Bis(2,4-dimethylpentadienyl)ruthenium adsorbed on a full inhibitor layer of acetic acid (bound by AcOH + OH* → C2H3O2* + H2O; 3.4 per nm²), less one molecule per cell, on amorphous SiO2 with 4.1 OH per nm² (1.45 nm² cell) was studied in transition-state theory on r2SCAN+rVV10 (remark: not checked against measurements; one patch of a glass that a learned potential made; the slab has a lower form; with estimated vibrations), where its Arrhenius activation energy of molecular desorption (250 °C) equals 0.66 eV, its log10 of the prefactor of molecular desorption in s⁻¹ (250 °C) equals 18.9, its log10 of the rate constant of molecular desorption in s⁻¹ (150 °C) equals 11.1 and its log10 of the rate constant of molecular desorption in s⁻¹ (250 °C) equals 12.6.